Crystal & Space group & System & Functional & Remark & Result \\
\hline
tetragonal NbAl3 & I4/mmm & La diffusion by exchange with a vacancy, substitutional on the Al site, paired with V_Al & DFT-r2SCAN & not checked against measurements; activation energies built on it missed their lab check & migration barrier within the (001) plane 2.70 eV; upper bound on the migration barrier for three-dimensional diffusion 3.18 eV; maximum saddle-point energy of the dopant-moving jumps, with the lowest dopant–vacancy pair as zero 2.70 eV \\
extra Si atom adsorbed on the terminating Si layer of MnP-type PdSi(001) & - & bulk-terminated, minimum-surface-energy termination & DFT-r2SCAN & this method missed its lab check on pure metals' adatoms; its lowest form is Si vacancy plus 2 × Si adatom; a lower path may exist; a lower form of the defect may exist; may depend on the cell's size; this ideal face wouldn't be stable in equilibrium & diffusion barrier Em along [010] 1.19 eV; diffusion barrier along [010] measured from the lowest-energy metastable state on the pathway 0.69 eV; height of the saddle point above the unreconstructed defect for motion along [010] 0.98 eV; activation energy for migration across [010] 1.29 eV; migration energy barrier Em across [010] with respect to the path's lowest metastable configuration 1.22 eV; E_saddle (⊥ [010], relative to the unreconstructed defect) 1.07 eV \\